Computed values

| Formula | System | Theory | Remark | Result |
|---|---|---|---|---|
| bare Si(111)-2×2 with adatoms | band of the symmetric As-H stretch of AsH2 bonded to Si (one mode per cell) at the reacting site after the step AsH3(g) → AsH2* + H* (at an adatom and the nearest rest atom (bare Si and bare Si)), 1.5 nm² cell | rev-vdW-DF2 | the product may have lower forms | average interatomic distance in the bonds that stretch 1.536 Å |
| hydroxylated α-Al₂O₃(0001) slab bearing 15.3 bridging OH per square nanometer of surface | band of the Hf-O stretch of OH bonded to Hf (one mode per cell) at the reacting site after the step O-H* + O-Hf(OH)3* → (O)2Hf(OH)2* + H2O (earlier: HfCl4 binds at O-H and loses Cl as HCl, then H2O replaces the grafted group's Cl with OH, releasing HCl (three times)), 1.4 nm² cell | r2SCAN+rVV10 | the product may have lower forms | average interatomic distance in the bonds that stretch 1.967 Å; longitudinal Cartesian force constant between the bonded atoms 19.2 eV/Å²; contrib. of named motion to band 66 % |